Calculated properties

[PBEsol on HSE06 geometries] gallium mononitride, pair made of a boron dopant on a gallium site and a nitrogen self-interstitial, charge 0, spin 1/2, about Cs symmetry, nucleus: Ga with 4 N at 1.94 to 1.97 Å, 4.28 Å from the atom with the most spin, mean of 2 alike: CQ(⁶⁹Ga) = 5.03 MHz, Voronoi atomic spin population ρ = 0.004 electrons